Calculated properties

Calculations on an iridium substitutional on strontium (IrSr) in infinite-layer SrCuO2 [P4/mmm] (1-in-8 replacement) with DFT (r2SCAN) yield a N(E) within ~0.4 eV of EF of 0.158 states/eV per atom.
With DFT (r2SCAN), we obtain for Al6P2AsSb3 [P3m1] a lattice parameter a of 4.131 Å and a c of 20.47 Å.
With r²SCAN+rVV10, we obtain for the (11-20) surface of Co5Cu2 [R-3m] (6.2 Å thick film) a net spin moment of 1.34 μB per atom.
With SG4, we obtain for a selenium substitutional on tellurium (SeTe) (6-fold site) in Bi2Te3-type In2Te3 (1-in-21 replacement) a N(E) within ~0.4 eV of EF of 0.368 states/eV per atom.